formula  case  method  remark  site-projected s spin magnetisation (PAW sphere) [electrons]  spin-up minus spin-down p occupancy of the atom's PAW sphere [electrons]  net spin of d character in the atom's projector augmented-wave sphere [electrons]
low-density a-InGaZnO4 model with ρ = 5.24 g·cm⁻³  In atom (neighbours O at 2.06, 2.10, 2.15 and 2.16 Å; nearest metal Zn at 2.91 Å; 1.86 Å from the defect) at an O vacancy holding one H (charge 0; as H on metal; the missing O was bonded to 1 In and 2 Zn; nearest metals Zn at 1.8 Å, In at 1.9 Å, Zn at 2.1 Å, Zn at 2.5 Å and Zn at 3.2 Å)  HSE06 on r2SCAN geometries  a learned potential made the glass; this form is never the stable one in HSE06  0.038  0.037  0.022